Calculated properties

PET-OMAD-S (machine-learned potential) run on CaAuCuGe₂(100) surface [I4̄m2, no. 119], 8.5 Å film finished: surface energy = 0.90 J/m²
PET-OMat-S (machine-learned potential) run on TiAgIn(100) surface [C2/m, no. 12], 14.3 Å film finished: surface energy = 1.09 J/m²